First-principles data

compound & space group & method & average volume per atom [Å³/atom] \\
\hline
IrPtSn$_4$ & P4/mmm & SG4 & 22 \\
AlAs$_4$In$_4$P & Imm2 & r2SCAN+rVV10 & 26 \\